Simulation summary

Formula  Space group  System  Method  Remark  Result
reaction Rh(EtCp)(cod)* → Rh(cyclo[CCH2CH2CHCHCH2CH2CH])(EtCp)* + H* on Rh(100)  -  cod: 1,5-cyclooctadiene  harmonic transition-state theory on RPBE//rev-vdW-DF2  an adsorbate's ring lies on the surface, and has nearly left its metal; the path may rise further; only an estimate, as no saddle converged; further bonds break past the saddle  log₁₀(k_−1/s⁻¹), reverse step, per site with θ = 1 for each reacting adsorbate, T = 300 °C 3.2
diamond-cubic Ge  Fd-3m  (Ga_Ge–H_i) defect complex, at the measured lattice, charge 0, Cs but nearly C3v symmetry, local vibrational mode: the 3rd highest of 3  r2SCAN  less sure, as it changed much with one k-point  vibrational frequency in the harmonic approximation 318 1/cm
non-crystalline In2O3  -  H atom (of a hydroxyl; nearest O at 0.969 and 3.08 Å; its O has In at 2.21 Å (which has 6 O), In at 2.24 Å (6 O), In at 2.25 Å (6 O); H at 1.64 Å) at two interstitial H from a split H2 (charge 0; as one H on metal and a hydroxyl; the metals nearest to either H are In at 1.7 Å, In at 2.7 Å, In at 2.8 Å, In at 2.9 Å and In at 3.2 Å)  HSE06 on r2SCAN geometries  such values missed their lab check, which had only other elements; a learned potential made the glass; includes a lasting rearrangement of the glass  ²H NMR quadrupolar coupling parameter C_Q 0.286 MHz; electric-field-gradient (EFG) asymmetry η 0.02
a-InGaZnO (In:Ga:Zn = 3:2:1)  -  O atom (bonded to 2 In and 1 Zn at 1.92 to 2.11 Å), defect-free, quenched sample 3  r2SCAN with semicore states  such values missed their lab check; a learned potential made the glass  nuclear quadrupole coupling constant C_Q of ¹⁷O 3.63 MHz
Zn2SnO4 (P4122), with 6.25% of Zn replaced by Mo (1.5 × 10^21 cm^-3)  -  periodic array of neutral dopants, site beside 6 O, at the undoped r2SCAN lattice, no spin-orbit coupling  r2SCAN  not checked against measurements  Fermi level position above the CBM 1.329 eV
clean wurtzite ZnO(10-10)  -  C atom (in C3H9Si; bonded to 3 H and Si; C-Si 1.86 Å; one of 2 alike) of reacted SiMe3Cl (split into C3H9Si (on O) and Cl (on Zn)), coverage 0.75 per nm²  r2SCAN ΔSCF on r2SCAN+rVV10 geometries  not checked against measurements; other products may be lower  shift of the carbon 1s binding energy from that of carbon bonded to 3 H and one Si in trimethylsilyl chloride vapour -1.02 eV; ΔBE_initial(C 1s) vs. C bonded to 3 H and Si in gas-phase SiMe3Cl 0.15 eV; ΔBE_FS(C 1s) vs. C bonded to 3 H and Si in gas-phase (CH3)3SiCl -1.17 eV
amorphous SiOCN network in which 11% of the atoms are hydrogen (simulation cell Si40O40N18C10H14)  -  reaction Si-O + HBr → Si-Br + H-O of one molecule with one Si-O bond, at the bond with the lowest transition state found  PBE0-D3(BJ) on r2SCAN+rVV10 geometries  barely checked against measurements; the glass is a bond-switching model; probably about 0.2 eV too low, to judge by coupled cluster on molecules  E_act with respect to the molecule's most favorable state next to the bond 0.93 eV
partially F-terminated AlN(0001) (three F to every four top Al atoms)  -  surface Al atom (bonded to 3 N and F; 1.8 Å below the adsorbate-free surface's top heavy atom; one of 2 alike) beside intact adsorbed MeOH, coverage 1.00 per nm²  HSE06 ΔSCF on r2SCAN+rVV10 geometries  its lab check passed, but had no case like this; the slab has an unscreened polarization field; the slab's own field lowers the top's lines by roughly 0.55 eV against the substrate's; a bond of the surface opens  Al 2p3/2 binding energy shift relative to the substrate peak 1.05 eV
HfZrO4  Pc  La on Hf's site next to Ta on Hf's site, polar orthorhombic phase, Hf and Zr in alternate (001) planes, charge -2  r2SCAN  such values missed their lab check; the ground state's spin is unsure  initial-state ΔBE(O 1s) vs. defect-free crystal (single atom at r = 1.3 Å from defect center) -0.04 eV; initial-state ΔBE(O 1s) vs. defect-free crystal (single atom at r = 1.9 Å from defect center) 0.51 eV; initial-state ΔBE(O 1s) vs. defect-free crystal (single atom at r = 2.4 Å from defect center) -0.16 eV; initial-state ΔBE(O 1s) vs. defect-free crystal (single atom at r = 2.8 Å from defect center) -0.46 eV; initial-state ΔBE(O 1s) vs. defect-free crystal (single atom at r = 2.9 Å from defect center) -0.43 eV; O 1s binding energy shift from the defect-free crystal in the initial-state approximation, for one atom 3.0 Å from the defect centre (lower value of 2 site types at this distance) -0.45 eV
silicon dangling bond with two Si neighbors and one O neighbor, near the interface between Si(001) and HfSiO4  -  0.7 Å into the Si from interface 1, the upper (001) face of Si against HfSiO4, total charge 0, reaction: Si-H → H in one of that atom's back bonds  r2SCAN  one path at one site in one model; the end is hardly a minimum; the same calculation in HSE06 missed its lab check  E_TS − E_FS 0.00 eV; energy of reaction (final minus initial state) 1.94 eV
gas-phase dissociative electron attachment e⁻ + NiCp(OH) → Ni(OH) + Cp⁻  -  -  CCSD(T)//ωB97X-D3(BJ)  not checked against measurements; spin-contaminated  reaction threshold energy from thermochemistry at 0 K 2.11 eV
cleavage of the W–O bond by H3PO4 in water for the WO2(OH)-OWO2OH cluster model of WO3  -  no further explicit waters, etchant at 1 mol/L, a path on which the metal first binds the new group  LC-ωPBE-D3(BJ)/SMD//B3LYP-D4  this method missed its lab check; includes the metal's uptake of water; the metal may hold too few waters; forms with a further bridge, which can be much lower, were left out  complexation free energy at 25 °C (reactant complex minus separated reactants) -9.0 kJ/mol; Gibbs energy of activation Δ‡G for TS1 measured from the isolated reactants (formation of the W-O bond, 25 °C) -0.3 kJ/mol; G(first intermediate) − G(separated reactants) at 25 °C (intermediate with the bond intact and a new non-water group on the metal) -23.8 kJ/mol; ΔG‡(TS2) with respect to the separated reactants for W–O bond formation at 25 °C -7.5 kJ/mol; Gibbs free energy change at 25 °C from the separated reactants to the second intermediate, with the bond intact and a new non-water ligand on the metal center -17.2 kJ/mol; ΔG of the product complex vs. separated reactants (25 °C) 7.4 kJ/mol